DFT results

| Crystal | Space group | System | Method | Remark | Result |
|---|---|---|---|---|---|
| the gas-phase reaction SiMe3(NEt2) → SiHMe3 + EtN=CHMe | - | - | transition-state theory on CCSD(T)//PBE0-D3(BJ) | not checked against measurements | log10[k∞(200 °C)/s⁻¹] -24.6; log10[k∞(300 °C)/s⁻¹] -18.0; log10[k∞(400 °C)/s⁻¹] -13.4 |
| α-quartz SiO2 | P3221 | Hf on Si's site next to interstitial H, net spin 1 μB at charge 0 and 0 μB at charge -1, in a metastable form at charge -1 | HISS + one-dimensional multiphonon theory with HSE06 coupling | one charge is never the lowest (negative U); one vibration describes it poorly; such values missed their lab check badly, and real capture can be far faster | direct NMP electron capture cross section, 300 K, charge state 0 1.8e-18 cm² |
| BH₃* dissociation to BH₂* + H* on Br/Mo(110) with 6.2 Br atoms/nm² | - | periodic surface cell of 1.12 square nanometres | r2SCAN+rVV10//rev-vdW-DF2 | the same calculation in rev-vdW-DF2 missed its lab check on clean surfaces' barriers; any barrier to entering the layer is left out | apparent activation energy relative to the gas-phase reactant -2.39 eV |
| polar orthorhombic (Pca21) ZrO2 with Lu on 6.25% of the cation sites and Ta on 6.25% of the cation sites | - | stress-free, one quasi-random Zr28Lu2Ta2O64 cell, uniform polarization reversal with the polar and spacer layers swapping roles | r2SCAN meta-GGA | not checked against measurements | energy difference between the reversed and initial states at fixed dopant positions -1.3 meV per formula unit; switched charge density along c divided by two (P_s) 51.6 μC/cm2 |
| Ru(0001), with a quarter layer of O in hcp hollows (2×2) | - | C atom (bonded to 3 H and C; one of 3 alike) of intact adsorbed AlEt3, coverage 0.99 per nm² | RPBE ΔSCF on r2SCAN+rVV10 geometries | not checked against measurements | core-level C 1s binding-energy shift (relative to C bonded to 3 H and C in gaseous AlEt3, after adding the adsorbate-free surface's work function) -1.40 eV |
| amorphous InGaZnO4 of low density (5.53 g/cm³) | - | Ga atom (neighbours O at 1.82, 1.83, 1.85 and 1.87 Å; nearest metal Ga at 2.89 Å), defect-free, quenched sample 8 | r2SCAN ΔSCF | not checked against measurements; a learned potential made the glass | ΔE_B(Ga 2p) with respect to the pristine-film Ga average 0.24 eV |
| an isolated pair of neutral Sb and Ta atoms | - | lowest electronic state found, relative to the separate atoms | scalar-relativistic r2SCAN | not checked against measurements; lacks spin-orbit coupling, which matters here | interatomic potential energy U(r) at r = 1.1 Å 186.4 eV; interatomic potential energy U(r) at r = 1.2 Å 122.6 eV; interatomic potential energy U(r) at r = 1.3 Å 81.04 eV; interatomic potential energy U(r) at r = 1.4 Å 53.32 eV; interatomic potential energy U(r) at r = 1.5 Å 35.04 eV; interatomic potential energy U(r) at r = 1.6 Å 22.77 eV |
| unsupported 4-cation-layer HfO₂ (110) slab cleaved from the tetragonal P42/nmc phase | - | hkl in the 3.6 × 3.6 × 5.2 Å cell setting, O → 2 F substitution at a coverage of 2 per 26 Å² on each surface | HSE06 on r2SCAN+rVV10 geometries | not checked against measurements; the film left that phase as it relaxed, and what it became depends on the search; the k-mesh can miss a band edge | mean ionization potential (IP) of the top and bottom surfaces 8.50 eV; E_vac − E_CBM averaged over both faces 2.59 eV; calculated band gap E_g (counting any surface states) 5.91 eV |
| a-In–Ga–Zn–O with cation ratio In:Ga:Zn = 1:3:2 | - | O atom (neighbours Ga at 1.86 Å (which has 3 O), Ga at 1.91 Å (4 O), In at 2.11 Å (5 O); 2.32 Å from the defect) at an O vacancy (charge +1; the missing O was bonded to 1 In, 1 Ga and 1 Zn; nearest metals Ga at 1.7 Å, Zn at 2.0 Å, In at 2.5 Å, Ga at 3.1 Å and In at 3.5 Å) | HSE06 on r2SCAN geometries | a learned potential made the glass; this form is never the stable one in HSE06 | local s spin magnetization inside the PAW sphere 0.008 electrons; α minus β p-electron population in the atom's PAW sphere 0.044 electrons |
| iPrOH adsorbed on Si(100)-(2×1), with one H on each dimer atom | - | coverage 0.85 per nm², intact | ωB97M-V//r2SCAN+rVV10 | not checked against measurements | adsorption energy E_ads (negative = exothermic) -0.43 eV |
| amorphous Si3N4 with 4.3 NH2 and 4.3 NH per nm² | - | reaction [C5H7O2]* + RuCpEt(CO)2 → [C5H7O2]Ru(C5H5)Et(CO)* + CO (RuCpEt(CO)2 = dicarbonyl(cyclopentadienyl)(ethyl)ruthenium) at a full inhibitor layer of acetylacetone (enol) (bound by Hacac + NH2* → C5H7O2* + NH3; 3.4 per nm²), less one molecule per cell,, 1.16 nm² cell | r2SCAN+rVV10 | an unconfirmed saddle; one patch of a glass that a learned potential made; the slab has a lower form | reacting Ru–O bond distance at the saddle point 2.71 angstrom; reacting Ru–C bond distance at the saddle point 2.51 angstrom |
| 4H-SiC(0001) with single-bilayer steps and hydrogen passivation everywhere but the reaction site | - | reaction SiHCl3(g) → SiCl3* + H* (dissociative adsorption) at two neighbouring atoms of a step's edge (bare C and bare C), 2.62 nm² simulation cell | RPBE//r2SCAN+rVV10 | not checked against measurements | pre-reaction adsorption energy, negative when bound 0.21 eV; overall reaction energy, from the separated reactants to the product -2.21 eV |